Calculated properties

* amorphous form of InGaZnO4, O atom (neighbours Ga at 1.93 Å (which has 6 O), In at 2.16 Å (5 O), In at 2.19 Å (5 O)), defect-free, quenched sample 4, 1 eV broadening, energy scale calibrated to ZnO's measured peak: r2SCAN with half a core hole (remark: not checked against measurements; a learned potential made the glass) O K-edge absorption intensity at the top of peak 1 of 3 (as a cross section) 0.72 Mb, X-ray absorption cross-section σ at the 2nd of 3 O K-edge peaks 1.00 Mb, σ_abs at the 3rd of 3 O K-edge peaks 1.12 Mb
* bare Mo(110), surface Mo atom (bonded to 2 H and 10 Mo, and to P of the adsorbate; 0.1 Å above the adsorbate-free surface's top heavy atom) beside intact adsorbed PH3, coverage 0.89 per nm²: RPBE ΔSCF on r2SCAN+rVV10 geometries (remark: its lab check passed, but had no case like this; at best metastable, as a reacted form is lower) BE(Mo 3d5/2) relative to the Fermi edge with single-line experimental calibration 227.70 eV, Mo 3d5/2 binding energy shift relative to the substrate peak -0.20 eV
* methylated amorphous SiO2 (a model of SiOCH), with 2.8 Si-CH3 and 1.4 OH per nm², reaction OH* + MeSO3H → O3SMe* + H2O (MeSO3H = methanesulfonic acid), 1.45 nm² cell: ωB97M-V//r2SCAN+rVV10 (remark: r2SCAN+rVV10 missed its lab check on barriers; a higher saddle may lie on the way; a lower path may exist; one patch of a glass that a learned potential made; the saddle covers only part of the step; the slab may have a lower form) activation barrier from the adsorbed state 0.91 eV, energy of the transition state with respect to the separated reactants -0.09 eV
* SiCl4 adsorbed on bare amorphous Al2O3, coverage 0.90 per nm², intact: rev-vdW-DF2//r2SCAN+rVV10 (remark: not checked against measurements; one small patch, and a learned potential made the glass; at best metastable, as a reacted form is lower in r2SCAN+rVV10) adsorption energy, negative when adsorption is favourable -0.56 eV
* gas-phase reaction PMe2(CF3) → PMe2 + CF3: r2SCAN-D4//PBE0-D3(BJ) bond dissociation enthalpy, ΔH_298 292.0 kJ mol⁻¹
* Ru (space group P63/mmc), in compression along [2-1-10], other stresses relaxed: DFT-r2SCAN Young's modulus E in the linear elastic regime 512 GPa
* the gas-phase dissociative ionization e⁻ + GaH2(OtBu) → GaH(OtBu) + H⁺ + 2 e⁻: PBE0-D3(BJ)//ωB97X-D3(BJ) (remark: not checked against measurements) thermochemical threshold at 0 K 16.82 eV
* HfCp2Cl2 adsorbed on bare RuO2(110), coverage 0.85 per nm², intact: r2SCAN+rVV10 (remark: the slab's magnetism is unchecked; the slab's magnetism is probably much exaggerated; at best metastable, as a reacted form is lower in r2SCAN+rVV10) shortest Cl_ads–Ru_surf bond distance 2.55 Å, largest change in Hf-Cl bond length on adsorption 0.048 Å, largest change in Hf-C bond length on adsorption -0.028 Å